{"compound": "AlAs", "system": "point defect Ru(Al), +1 charge state, 1 × 10²⁰ defects per cm³, excluding phonon scattering by free carriers", "method": "PBEsol (partly with r2SCAN force constants) + T-matrix and Boltzmann transport", "remark": "the same calculation in r2SCAN missed its lab check on dopants that give free carriers", "mean inverse phonon lifetime at 0.5 THz from the defect mass difference alone [ns⁻¹]": 0.021, "mean inverse phonon lifetime at 1 THz from the defect mass difference alone [ns⁻¹]": 0.46, "mean inverse phonon lifetime at 1.5 THz from the defect mass difference alone [ns⁻¹]": 4.9, "mean inverse phonon lifetime at 2 THz from the defect mass difference alone [ns⁻¹]": 49, "mean inverse phonon lifetime at 3 THz from the defect mass difference alone [ns⁻¹]": 24, "mean inverse phonon lifetime at 4 THz from the defect mass difference alone [ns⁻¹]": 20}
{"compound": "a single Ta adatom on Ti(0001)", "method": "transition-state theory on RPBE with PBEsol's prefactor", "remark": "the same calculation in r2SCAN+rVV10 missed its lab check on barriers; only a scale, as the barrier is under 3 kT", "adatom hop rate per path along the easy diffusion direction at 25 °C [s⁻¹]": 1.7e+11, "adatom hop rate per path along the easy diffusion direction at 100 °C [s⁻¹]": 2.6e+11, "adatom hop rate per path along the easy diffusion direction at 250 °C [s⁻¹]": 4.1e+11, "adatom hop rate per path along the easy diffusion direction at 400 °C [s⁻¹]": 5.3e+11}
{"compound": "gaseous Al(C2H5)3", "system": "10 Pa mixed with 100 Pa of N₂", "method": "ωB97M-V//PBE0-D3(BJ)", "remark": "not checked against measurements", "base-10 logarithm of the equilibrium fraction of formula units that are monomeric at 100 °C": 0.0, "base-10 logarithm of the equilibrium fraction of formula units that are monomeric at 200 °C": 0.0, "base-10 logarithm of the equilibrium fraction of formula units that are monomeric at 300 °C": 0.0, "base-10 logarithm of the equilibrium fraction of formula units that are monomeric at 400 °C": 0.0}
{"compound": "amorphous In-Ga-Zn oxide (In:Ga:Zn = 1:1:2)", "system": "O atom (bonded to 1 In and 3 Zn; 3.17 Å from the defect) at interstitial H (charge -1; as H on metal; nearest metals Zn at 1.7 Å, In at 1.9 Å, Zn at 2.7 Å, Ga at 2.9 Å and Zn at 3.4 Å)", "method": "HSE06 on r2SCAN geometries", "remark": "such values missed their lab check; a learned potential made the glass; usually not the lowest form at this charge; includes a lasting rearrangement of the glass", "¹⁷O NMR quadrupolar coupling parameter C_Q [MHz]": 4.23}
{"compound": "bimolecular surface reaction of MoO₂I₂ and AlH₃ adsorbates to AlH₃I and MoO₂I adsorbates on the (110) face of molybdenum", "method": "rev-vdW-DF2", "remark": "this method puts whole depositions too far uphill; a bond is so stretched that an adsorbate may be little more than its pieces", "reaction energy with each species adsorbed separately [eV]": 0.39}
{"compound": "the reaction SiHBr* → SiH* + Br* on Si-terminated C49-TiSi2(021) (axes a < c < b)", "method": "rev-vdW-DF2", "remark": "this method missed its lab check", "reaction barrier measured from the adsorbed reactant [eV]": 0.13}
{"compound": "reaction WOBr₂(g) → WOBr(g) + Br(g)", "method": "r2SCAN-D4//ωB97X-D3(BJ)", "remark": "not checked against measurements; a ground state's spin is unsure", "bond strength (BDE, 0 K) [eV]": 4.13}
{"compound": "NTi", "space_group": "Fm-3m", "system": "free-standing [100] NW (diameter 0.83 nm), wire stoichiometry Ti₁₂N₁₂, 24 atoms in the 1D unit cell, temperature 300 K, axial current flow", "method": "PBEsol on rescaled r2SCAN geometries", "remark": "not checked against measurements", "ballistic conductance [G₀]": 7.97, "ballistic Landauer conductance per cross-sectional area G/A [×10¹⁵ S/m²]": 1.16, "ballistic conductance per area normalized to the bulk value": 1.03, "ratio of electrical conductivity to that of the bulk for a common constant relaxation time": 0.876}
{"compound": "(111)[1-10] STGB in rutile SnO₂", "method": "PBEsol", "remark": "not checked against measurements", "grain boundary formation energy [J/m2]": 0.902}
{"compound": "amorphous InGaZnO4", "system": "O atom (bonded to 2 In and 1 Zn at 1.92 to 2.11 Å), defect-free, quenched sample 1", "method": "r2SCAN", "remark": "such values missed their lab check; a learned potential made the glass", "¹⁷O NMR quadrupolar coupling parameter C_Q [MHz]": 3.34, "asymmetry η_Q of the quadrupole coupling tensor": 0.15}
{"compound": "Si", "system": "Crᵢ-B(Si) associate, lowest-energy structure taken separately for each charge", "method": "r2SCAN", "lowest eigenvalue of the elastic dipole tensor in charge state 0 (positive for lattice expansion) [eV]": -7.6, "middle principal value of the elastic dipole tensor P_ij at q = 0 (positive = expands the crystal) [eV]": -4.9, "elastic dipole tensor, max. principal value (q = 0, > 0 for expansion) [eV]": -4.9}
{"compound": "Ag in place of one Al atom 5.4 Å below the Al-terminated Al3Ti(110) surface", "method": "RPBE on rescaled rev-vdW-DF2 geometries", "remark": "the same calculation in rev-vdW-DF2 missed its lab check on pure metals", "substitution energy E_sub (Ag on the Al site, elemental solid reference states) [eV]": 1.03}
{"compound": "isolated system of one neutral nickel atom and one neutral tellurium atom", "system": "ΔE = E_pair − ΣE_atom, lowest electronic state identified", "method": "scalar-relativistic MP2", "remark": "not checked against measurements", "interaction potential at an internuclear distance of 1.2 Å [eV]": 58.68, "interaction potential at an internuclear distance of 1.3 Å [eV]": 35.68, "interaction potential at an internuclear distance of 1.4 Å [eV]": 21.12, "interaction potential at an internuclear distance of 1.6 Å [eV]": 6.181}
{"compound": "metal–ferroelectric–metal stack (Pca2_1 Hf₀.₅Zr₀.₅O₂ (001) film, TaN (001) electrodes, short-circuited)", "system": "8 cation planes thick, ordered alloy, rock-salt TaN strained to fit the film, abrupt single-domain model, polarization counted from cubic fluorite, planes counted from the interface that the polarization points away from", "method": "r2SCAN+rVV10", "remark": "not checked against measurements; the electrode is strained by up to 6.9%", "local density of states at the Fermi energy in cation plane 1 [per eV per cation]": 0.032, "local density of states at the Fermi energy in cation plane 2 [per eV per cation]": 0.0015, "local density of states at the Fermi energy in cation plane 3 [per eV per cation]": 0.00015, "local density of states at the Fermi energy in cation plane 4 [per eV per cation]": 3e-05, "local density of states at the Fermi energy in cation plane 5 [per eV per cation]": 0.00012, "local density of states at the Fermi energy in cation plane 6 [per eV per cation]": 0.0015}
{"compound": "alpha-quartz SiO2", "space_group": "P3221", "system": "Ir on Si's site, net spin 1 μB at charge -2 and 2 μB at charge -3, in a metastable form at charge -2", "method": "DD-r2SCAN", "remark": "the spin is unsure; an unsure charge correction", "(2-/3-) charge transition level above the VBM [eV]": 8.14, "(2-/3-) charge transition level below the CBM [eV]": 2.44}
{"compound": "3C-CSi", "system": "point defect Nᵢ", "method": "r2SCAN", "remark": "the spin is unsure; a lower state may be missing", "N_unpaired (q = +2)": 1, "N_unpaired (q = 0)": 1, "on-site magnetic moment of N in the +2 charge state, integrated over the PAW sphere [μB]": 0.35, "on-site magnetic moment of N in the 0 charge state, integrated over the PAW sphere [μB]": 0.04}
{"compound": "Al2O3 on GaN(0001)", "system": "Ga atom (bonded to 1 O at 1.90 Å and 3 N at 1.94 to 1.95 Å; 0.9 Å into the GaN from the interface at the Ga face (0001) of GaN) in a stack", "method": "PBEsol ΔSCF on HSE06 geometries", "remark": "atoms' shifts narrowly missed their lab check; one small model of the interface; the glass has partly ordered", "ΔE_B(Ga 2p) referenced to the average line position inside the GaN [eV]": 0.18, "ΔE_B(Ga 2p, initial state) relative to the GaN interior mean [eV]": -0.06, "final-state (relaxation) component of the Ga 2p chemical shift referenced to the mean peak position inside the GaN [eV]": 0.24}
{"compound": "the gas-phase dissociative ionization e⁻ + FeF2(CO) → FeF(CO)⁺ + F + 2 e⁻", "method": "B2GP-PLYP-D3(BJ)//ωB97X-D3(BJ)", "remark": "not checked against measurements", "thermochemical threshold E_th(0 K) [eV]": 12.76}
{"compound": "HfZrO4", "space_group": "Pc", "system": "Al on Hf's site next to Al on Zr's site, polar orthorhombic phase, Hf and Zr in alternate (001) planes, charge -2, atom: Al with 6 O at 1.90 to 2.11 Å, part of the defect", "method": "r2SCAN ΔSCF", "remark": "such values missed their lab check, which had only other elements", "Al 2p core-level binding energy shift relative to substitutional Al on the Hf site in charge state -1 [eV]": -0.21, "initial-state contribution to the Al 2p core-level shift relative to substitutional Al on the Hf site in charge state -1 [eV]": -0.23, "core-hole screening contribution to the Al 2p binding-energy shift with respect to substitutional Al_Hf with charge -1 [eV]": 0.02}
{"compound": "anatase TiO2 with 1 Te for Ti in 8 formula units", "system": "stress-free, space group Cm, the ideal anatase cell's axes a ≤ b", "method": "PBEsol on r2SCAN+rVV10 geometries", "remark": "not checked against measurements", "mean Z*_aa(Ti) [e]": 6.44, "average Born effective charge of Ti along the b axis [e]": 6.34, "average Born effective charge of Ti along the c axis [e]": 5.65, "mean Z*_aa(Te) [e]": 6.85, "average Born effective charge of Te along the b axis [e]": 5.43, "average Born effective charge of Te along the c axis [e]": 5.83}
{"compound": "O-deficient site (V_O) with 2 H added, close to the a-HfO₂/a-InGaZnO₄ interface", "system": "0.0 angstroms inside the HfO₂ (amorphous) from interface 1", "method": "HISS", "remark": "one site in one model; one charge is only metastable; the passivant doesn't stay bonded at the defect; the defect moves or rebonds away from this site; includes a wider rearrangement of the stack; its depth differs with its charge; the same calculation in HSE06 missed its lab check", "(+4/+3) charge transition level above the VBM of amorphous InGaZnO₄ [eV]": 4.63}
{"compound": "aqueous complex formation ([Cu(H₂O)₆]^2+ + C₆H₄O₂^2- = [Cu(C₆H₄O₂)(H₂O)₂] + 4 H₂O)", "system": "ligand, in any protonation state: catecholate", "method": "ωB97M-V/SMD//B3LYP-D4 with 12 explicit outer waters", "remark": "this method missed its lab check; the method's mean absolute error on like measurements is 1.8 log units; a ligand is largely a radical, so the oxidation state is only formal", "log₁₀ K_bind (25 °C)": 13.3, "ΔG° of reaction at 25 °C [kJ/mol]": -75.7}
{"compound": "the gas-phase abstraction MoOF4 + SiCl3 → MoOF3 + SiCl3F", "method": "transition-state theory with Eckart tunneling on PW6B95-D3(BJ)//ωB97X-D3(BJ)", "remark": "not checked against measurements; part of the path wasn't followed, so the barrier may be higher; overstated, as the saddle lies below the reactants", "log₁₀[k_∞(100 °C)/(cm³ molec⁻¹ s⁻¹)]": -11.7, "log₁₀[k_∞(200 °C)/(cm³ molec⁻¹ s⁻¹)]": -12.4, "log₁₀[k_∞(300 °C)/(cm³ molec⁻¹ s⁻¹)]": -12.8, "log₁₀[k_∞(400 °C)/(cm³ molec⁻¹ s⁻¹)]": -13.1}
{"compound": "fragmentation of gaseous MgF(NH₂) into MgF and NH₂⁻ upon electron capture", "method": "r2SCAN-D4//ωB97X-D3(BJ)", "remark": "not checked against measurements", "thermochemical threshold E_th(0 K) [eV]": 2.76}